Calculated properties

We ran PW91+SOC on CsCl-type PdMn (+3% biaxial strain parallel to (110)) and found that its magnetic moment is 0.00 μB/atom.
When Al1 Ga2 P3 in P3m1, No. 156 is calculated with PBE+D4, the theoretical band gap is 1.57 eV.